Simulation summary

Q: What does PET-OMat-S (machine-learned potential) give for neutral V_Br (4-fold site) in rubidium sodium scandium bromide (Rb₂NaScBr₆) (I4/m, no. 87) (30-atom supercell, referenced to the pure elements)?
A: The formation energy is 3.06 eV.

Q: What does optB88-vdW give for neutral V_As (site 1 of 2) in GaAl₂N₂As (P1, no. 1) (24-atom supercell, referenced to the pure elements) (remark: doubtful: it includes the strain energy of another functional's geometry)?
A: The formation energy is 0.81 eV.

Q: What does SevenNet-0 (machine-learned potential) give for a neutral As vacancy in AsP3 (R3m) (64-atom cell, As-rich) (remark: doubtful: it includes the strain energy of another functional's geometry)?
A: The formation energy is 1.55 eV.

Q: What does PET-OMat-S (machine-learned potential) give for neutral Si_Ge (site 3 of 3) in ordered CoGe₀.₆₂₅Si₀.₃₇₅ (R3, no. 146) (32-atom supercell, referenced to the pure elements)?
A: The formation energy is -0.77 eV.

Q: What does r2SCAN give for neutral Zr_Zn in Mg-Zr-Rh-Zn compound MgZrRhZn (F4̄3m, no. 216) (32-atom supercell, referenced to the pure elements)?
A: The formation energy is 1.09 eV.

Task: estimate the MS-PBEl result for a neutral Ti-on-Ta antisite in Ti6Ta2Mo (P-3) (27-atom cell, from the pure elements) (remark: doubtful: it includes the strain energy of another functional's geometry).
Answer: formation energy -0.20 eV

Task: estimate the r2SCAN result for neutral Ni_In (next to 6 In, 2 Ni and 6 Rh) in Rh-Ni-In compound Rh₅NiIn₆ (P2/m, no. 10) (24-atom supercell, referenced to the pure elements).
Answer: formation energy 1.32 eV

Q: What does HSE06 give for neutral V_Ba (11-fold site) in Ba-Ag compound Ba₂Ag (P31m, no. 157) (in the barium-rich limit, using a cell of 27 atoms) (remark: doubtful: it includes the strain energy of another functional's geometry)?
A: The formation energy is 0.19 eV.

Q: What does HSE06 give for neutral V_Te (next to 1 Cd and 3 Mg) in MgCd₃STe₃ (R3m, no. 160) (32-atom supercell, referenced to the pure elements) (remark: doubtful: it includes the strain energy of another functional's geometry)?
A: The formation energy is 3.46 eV.

Task: estimate the vdW-DF2 result for a neutral Nb vacancy in LuNbN2 (P63/mmc) (32-atom cell, from the pure elements) (remark: doubtful: it includes the strain energy of another functional's geometry).
Answer: formation energy 3.90 eV

Task: estimate the BEEF-vdW result for a neutral Ga-on-Cu antisite in Ti2Co2Cu2GaAl (P-4m2) (32-atom cell, from the pure elements) (remark: doubtful: it includes the strain energy of another functional's geometry).
Answer: formation energy 0.13 eV

Task: estimate the HSE06 result for neutral V_W in a sheet of TaWS₃Se (36-atom supercell, referenced to the pure elements) (remark: doubtful: it includes the strain energy of another functional's geometry).
Answer: formation energy 5.65 eV

Q: What does r2SCAN+SOC give for neutral V_Ca in Ca-Ir-Zn compound CaIr₂Zn₄ (I4/mmm, no. 139) (28-atom supercell, referenced to the pure elements) (remark: doubtful: it includes the strain energy of another functional's geometry)?
A: The formation energy is 0.98 eV.

Q: What does r2SCAN give for neutral V_Sn in Cu-Sn compound Cu₃Sn (I4/mmm, no. 139) (in the tin-rich limit, using a cell of 32 atoms) (remark: doubtful)?
A: The formation energy is 0.90 eV.

Task: estimate the r2SCAN+rVV10 result for neutral V_Hf in Hf-Mn-Ga compound HfMn₄Ga (F4̄3m, no. 216) (24-atom supercell, referenced to the pure elements).
Answer: formation energy 4.18 eV

Q: What does PBEsol give for neutral V_P (next to 2 B and 2 Ga) in GaB₄P₅ (Imm2, no. 44) (30-atom supercell, referenced to the pure elements)?
A: The formation energy is 1.97 eV.